crystal & symmetry & case & method & remark & result \\
\hline
bare Ir(111) surface & - & reaction MoOCl4 → MoOCl3* + Cl*, 1.02 nm² cell, gas at 10 Pa & transition-state theory on optB88-vdW//r2SCAN+rVV10 & r2SCAN+rVV10 missed its lab check on sticking probabilities; a lower, reacted state exists; other bonds change too & log10 of the rate constant of the reverse reaction in s⁻¹ at 250 °C 9.9 \\
MoO2Cl2 adsorbed on Mo(110)-(2×1)-O with 0.5 ML O in threefold hollows & - & coverage 0.89 per nm², intact & vdW-DF2 & not checked against measurements; partly dissociated, with a bond stretched by over 18% & adsorption energy (negative if bound) -1.59 eV \\
the Al adatom on Al/Mo-terminated A15 Mo3Al(100) & - & ideal cut, lowest-energy termination & RPBE + transition-state theory with r2SCAN vibrations & the same calculation in r2SCAN missed its lab check on pure metals' adatoms; this ideal face wouldn't be stable in equilibrium & log₁₀ D_defect (cm²/s, 300 °C, faster of two orthogonal surface axes) -10.8 \\
otherwise hydrogen-saturated 2×1 silicon (001) surface & - & band of the Si-Cl stretch of Cl bonded to Si (the lower in wavenumber of 2 such; 2 modes per cell) at the reacting site after the step SiH2Cl2(g) → SiH2Cl* + Cl* (at the two atoms of one dimer (bare Si and bare C)), 2.4 nm² cell & PBEsol & not checked against measurements; the product may have lower forms; less sure, as it couples to atoms that were held; rough, from few k-points & per-cell infrared absorption intensity summed over x and y in the surface plane 25 km/mol \\
Mn in the Σ = 5 (210) symmetric tilt boundary of fcc Rh, tilt axis [001] & - & substituting for Rh, 6.19 solute atoms per nm² & LDA & - & Mn solute magnetic moment 3.62 Bohr magnetons \\
Ta(NH)I* → TaI* + NH* on TaN(10-11) (ε phase, N-term.) & - & - & rev-vdW-DF2 & this method missed its lab check; the saddle has no imaginary mode on a rigid slab & E_a from the adsorbed reactant 0.80 eV \\
crystalline SiO2 in the α-cristobalite form, (101) face, with 4.9 F atoms/nm² & - & reaction Si* + F* + Al(CH3)3(g) → Si(CH3)* + AlF(CH3)2(g) at a top Si atom (originally bonded to 3 O and 1 F), 1.63 nm² cell & r2SCAN+rVV10 & not checked against measurements & reaction energy of the ligand uptake step -0.74 eV \\
a free-standing (11-20) film of 10 cation layers cut from wurtzite (P63mc) AlN & - & at -2% biaxial strain, bare & r2SCAN+rVV10 & not checked against measurements & average nearest-neighbour bond length in cation plane 1 counted inwards from the surface (mean of upper and lower faces) 1.804 angstrom; average nearest-neighbour bond length in cation plane 2 counted inwards from the surface (mean of upper and lower faces) 1.870 angstrom; average nearest-neighbour bond length in cation plane 3 counted inwards from the surface (mean of upper and lower faces) 1.876 angstrom; average nearest-neighbour bond length in cation plane 4 counted inwards from the surface (mean of upper and lower faces) 1.872 angstrom; average nearest-neighbour bond length in cation plane 5 counted inwards from the surface (mean of upper and lower faces) 1.872 angstrom \\
amorphous mixed oxide of indium, gallium and zinc in the atomic proportions 2:1:1 & - & O atom (bonded to 2 In and 1 Ga at 1.89 to 2.19 Å), defect-free, quenched sample 4 & HSE06 on r2SCAN geometries & such values missed their lab check; a learned potential made the glass; the sign means little, as η is near 1 & NQCC C_Q for ¹⁷O 5.16 MHz \\
C on an interstitial site of the asymmetric 53° grain boundary (12,-10,-2,3)/(-4,-6,10,13) of hcp Ru & - & site ranked 50 of 123 from the most stable by a learned potential, 0.77 solute atoms per nm² & r2SCAN & - & shortest C–Ru interatomic distance 1.98 angstrom; Bader charge q_B of the C impurity -0.79 e; atomic volume of the C solute (Voronoi) 9.5 Å3 \\
perovskite CaTiO3 with 4 La for Ca and 4 Ga for Ti in 8 formula units & - & one quasi-random cell, stress-free, space group P1, pseudocubic axes a ≤ b ≤ c & r2SCAN+rVV10 & this method missed its lab check; the perovskite cell's tilts and polarity may come from its cation order; the cell is polar, so this may be a frozen ferroelectric's response & frequency of the soft mode polarized along a 84 1/cm; soft-mode wavenumber along b 84 1/cm; soft-mode frequency ω_s in the c direction 230 1/cm; fraction of the a-axis ionic permittivity due to the soft mode 0.14; soft-mode share of the b-axis lattice permittivity 0.46; Δε_soft/ε_ion along c 0.21 \\
gaseous In(Me-amd)3 & - & Me-amd: N,N'-dimethylacetamidinato & PBE0-D3(BJ) & - & shortest In–N bond distance between the central atom and a ligand 2.238 angstrom; upper end of the range of central In to ligand N distances 2.243 angstrom; IAO atomic charge at the In center 1.09 e; Q_Bader of the central In 1.83 e \\
monoclinic HfO2(010) sandwiched between TiN(001) electrodes with an excess of 7.5 O atoms/nm² & - & O atom (bonded to 4 Ti at 2.00 to 2.31 Å; 0.3 Å from the defect's centre; 0.3 Å into the electrode from the electrode's outer plane) at an N vacancy (in the electrode's outer plane) in a stack & r2SCAN ΔSCF & atoms' shifts narrowly missed their lab check; one small model of the interface; includes a wider rearrangement of the stack; atoms move off their sites; the shift's zero is unsure by a few tenths of an eV; includes this model's interface dipole & O 1s BE shift (zero at the mean line of defect-free monoclinic HfO2(010), 3–5.5 Å from the metal) -0.43 eV \\
BuOH adsorbed on β-Si3N4(0001) with 6.0 NH2 and 6.0 NH per nm² & - & coverage 0.67 per nm², intact & r2SCAN+rVV10 & - & Bader net charge on the adsorbed molecule or its fragments -0.05 e; vacuum level shift ΔE_vac due to adsorption 0.19 eV \\
one Zr atom on free-standing pristine graphene & - & - & r2SCAN+rVV10 & this method missed its lab check & binding energy at the most stable site, relative to the free atom (positive = bound) 1.86 eV; transition-state energy for penetration relative to the free atom 5.33 eV; energy relative to bulk Zr at its deepest site 4.09 eV; E_f of the penetration transition state (μ_Zr = bulk Zr) 11.29 eV \\
amorphous mixed oxide of indium, gallium and zinc in the atomic proportions 2:2:1 & - & O atom (bonded to 2 In and 1 Ga; 3.99 Å from the defect) at interstitial H (charge +1; as a hydroxyl; nearest metals Zn at 2.3 Å, In at 2.5 Å, Zn at 2.6 Å, In at 2.6 Å and In at 2.8 Å) & r2SCAN & such values missed their lab check; a learned potential made the glass & NQCC C_Q for ¹⁷O 5.03 MHz; electric-field-gradient (EFG) asymmetry η 0.59 \\
perovskite modification of KNbO3 & - & (001) film at +1% biaxial strain, space group Amm2, pseudocubic axes a ≤ b & r2SCAN+rVV10 & this method missed its lab check; the cell is polar, so this may be a frozen ferroelectric's response; r2SCAN+rVV10 missed a lab check of how strain shifts anatase's soft mode & frequency of the soft mode polarized along a 250 1/cm; soft-mode wavenumber along b 250 1/cm; soft-mode frequency ω_s in the c direction 71 1/cm; fraction of the a-axis ionic permittivity due to the soft mode 0.31; soft-mode share of the b-axis lattice permittivity 0.31; Δε_soft/ε_ion along c 0.98 \\
4H-SiC(000-1):H & - & reaction SiCl2(g) + H* → SiHCl2* (insertion in a surface bond) at a surface C atom, 0.98 nm² cell & rev-vdW-DF2//r2SCAN+rVV10 & not checked against measurements & activation barrier relative to the adsorbed state 1.80 eV; ΔE‡ measured from the infinitely separated reactants 1.45 eV; ΔE‡_rev 3.19 eV; overall energy barrier (largest rise from any state to a later one) 1.80 eV \\
monoclinic HfO2 & P21/c & Pb on Hf's site, charge -2, atom: Pb with 7 O at 2.25 to 2.55 Å, part of the defect & PBEsol ΔSCF on r2SCAN geometries & such values missed their lab check, which had only other elements; the frozen core may make Pb's shifts too large & Pb 4f core-level binding energy shift relative to substitutional Pb on the Hf site in charge state 0 -1.66 eV \\
Zn at the Σ11 (113)[1-10] STGB in fcc Cu & - & substituting for Cu, 3.14 solute atoms per nm² & PBEsol + Landauer transport & the same calculation in r2SCAN missed its lab check on pure metals' clean boundaries; may not be converged & ΔRA relative to the clean boundary 0.0122 fΩ m²; RA product 0.0773 fΩ m²; electron reflection coefficient R (mean) 8.09 %; Landauer conductance per unit cross-sectional area 1.046 ×10¹⁵ S/m² \\
elementary step H* + Ta(CH3CH(CH2)CH3)I4* → CH3CH(CH3)CH3* + TaI4* on Al3Ta(110) (Al termination) & - & - & harmonic transition-state theory on r2SCAN+rVV10//rev-vdW-DF2 & the same calculation in rev-vdW-DF2 missed its lab check on barriers & log10 of the site-normalized forward rate constant in s⁻¹ at unit coverages, 200 °C 7.4; log10 of the site-normalized forward rate constant in s⁻¹ at unit coverages, 300 °C 8.4; log10 of the site-normalized forward rate constant in s⁻¹ at unit coverages, 400 °C 9.1; log10(k_rev/s⁻¹) at 300 °C, per site at unit coverages -7.5 \\
amorphous In-Ga-Zn oxide (In:Ga:Zn = 1:2:1) & - & O atom (bonded to 2 In and 2 Ga at 2.00 to 2.25 Å), defect-free, quenched sample 2 & r2SCAN with semicore states & such values missed their lab check; a learned potential made the glass & NQCC C_Q for ¹⁷O 3.27 MHz \\
gaseous RuI(CO)3⁻ & - & singlet, anion of: tricarbonyliodoruthenium & ωB97X-D3(BJ) & - & largest carbon–ruthenium–iodine bond angle 170 ° \\
the gas-phase reaction Ru(C6H6)(tmm) → Ru(C6H6) + tmm & - & tmm: trimethylenemethane & r2SCAN-D4//PBE0-D3(BJ) & not checked against measurements; a species has a lower, rearranged form & ΔH_r(T = 298 K) 465.7 kJ mol⁻¹ \\
AlIr & Pm-3m, No. 221 & free-standing (110) nanofilm (thickness 1.06 nm), 5 atomic layers, with 7.9 N atoms/nm² adsorbed in an ordered layer on the top face & PBEsol on rescaled r2SCAN geometries & this method missed its lab check on elements' work functions & average work function of the top and bottom surfaces 5.51 eV \\
amorphous-phase Nb2O5 & - & one Ar atom, at one cell's bottleneck, in a ring of 6 Nb and 6 O atoms, centred 2.04 Å from the nearest atom of the undisturbed glass, closest contact Ar to O 2.71 Å, at the transition state & r2SCAN+rVV10 & a learned potential made the glass; bonds of the glass change & Bader topological charge of Ar -0.01 e; maximum atomic displacement of the glass 0.81 angstrom; strain energy stored in the glass 0.36 eV \\
CH2CH* → CH2* + CH* on the Si-terminated TiSi(210) surface (b < c < a) & - & - & rev-vdW-DF2 & not checked against measurements & reaction energy with each species adsorbed separately 0.16 eV \\
dissociative attachment process e + C2F3Cl → F + CF2CCl⁻ in the gas phase & - & parent molecule: chlorotrifluoroethylene & ωB97M-V//ωB97X-D3(BJ) & not checked against measurements & reaction threshold energy from thermochemistry at 0 K 2.62 eV \\
wurtzite ZnO with Mg on 16.7% of the cation sites & - & (0001) film at -3% biaxial strain, one quasi-random Zn40Mg8O48 cell & PBEsol & the same calculation in r2SCAN+rVV10 missed its lab check & ε_∞,⊥ 4.53; ε_∞,∥ 4.73 \\
gas-phase Ru(CO)2(N2) fragmentation yielding Ru(CO)(N2) and CO & - & - & ωB97M-V//ωB97X-D3(BJ) & not checked against measurements; unsure, as CCSD(T) disagrees & D_0 1.53 eV \\
ZrHfO4 & Pc, No. 7 & substitutional germanium impurity at the hafnium site, polar orthorhombic phase, Hf and Zr in alternate (001) planes, charge +1, spin 1/2, about C1 symmetry, nucleus: Hf with 7 O at 2.01 to 2.60 Å, 2.6 Å from the atom with the most spin & HSE06 & the isotropic part lacks core polarization & ¹⁷⁷Hf HFC principal value A_ii (lowest in magnitude) -6.38 MHz; principal component of A(¹⁷⁷Hf) with the second-largest magnitude -7.20 MHz; principal component of A(¹⁷⁷Hf) with the largest absolute value -7.44 MHz \\
Σ77 (645)[11-2] symmetric tilt grain boundary in bcc W & - & - & PBEsol & not checked against measurements & separation work 5.34 J m-2 \\